{"formula": "RbSbBr4", "sg": "Pnna", "xc": "r2SCAN+rVV10", "ρ_calc [g/cc]": 4.03, "cohesive energy E_c [eV/atom]": 2.71}
{"formula": "NbRh", "sg": "P4/mmm, tetragonal", "xc": "isotropic Eliashberg theory in PBEsol", "isotropic Eliashberg T_c [K]": 5.3, "lab value": "superconducting temperature = 3.76 K (L1_0)"}
{"formula": "BiTi2NCl2", "sg": "P-3m1, trigonal", "xc": "r2SCAN, for the best-conducting or the mean polarisation", "lowest plasmon energy ħω_p (highest-conductivity or averaged polarization) [eV]": 2.61}
{"formula": "KTcO3", "sg": "Pm-3m, cubic", "xc": "DFT-PBEsol", "current spin polarization (I_maj − I_min)/(I_maj + I_min) [%]": 0.0}